Computed values

crystal; symmetry; system; theory; remark; result
YInSc2N4; Cmmm; -; DFT (PBEsol); doubtful: two programs disagree under PBEsol; "mean high-frequency relative permittivity 10.06; long-wavelength refractive index n∞ averaged over polarisation directions 3.171"
ZnCd2Te3; Cmc21; -; r2SCAN meta-GGA; -; "mean high-frequency relative permittivity 7.463; long-wavelength refractive index n∞ averaged over polarisation directions 2.732"
AgAl3As2Te2; P-4m2; -1.6% biaxial strain in the (100) plane; r²SCAN+D3(BJ); doubtful; "mean high-frequency relative permittivity 8.011; long-wavelength refractive index n∞ averaged over polarisation directions 2.830"
Mg4SSe2Te; P-4m2; +0.8% uniaxial strain along [110]; EV93; -; "mean high-frequency relative permittivity 4.384; long-wavelength refractive index n∞ averaged over polarisation directions 2.094"
rubidium hydride; P6_3/mmc; -; r²SCAN+D4; -; "mean high-frequency relative permittivity 2.687; long-wavelength refractive index n∞ averaged over polarisation directions 1.639; optical anisotropy Δn (ne − no) 0.015"
ZnSrBaTeO6; F-43m; -; DFT (PBEsol); doubtful; "mean high-frequency relative permittivity 4.663; long-wavelength refractive index n∞ averaged over polarisation directions 2.159"
Sn3GeSe4; Cm; at 1 GPa; DFT (PBEsol); doubtful; "mean high-frequency relative permittivity 13.02; long-wavelength refractive index n∞ averaged over polarisation directions 3.608"
barium aluminum niobate; Fm-3m; -; DFT (PBEsol); -; "mean high-frequency relative permittivity 4.943; mean phonon thermal conductivity κph at a temperature of 300 K 9.218 W m⁻¹ K⁻¹; isotopically pure lattice thermal conductivity κ_pure at 300 K, averaged over x, y and z 9.251 W m⁻¹ K⁻¹; long-wavelength refractive index n∞ averaged over polarisation directions 2.223; optical anisotropy Δn (ne − no) 0.000"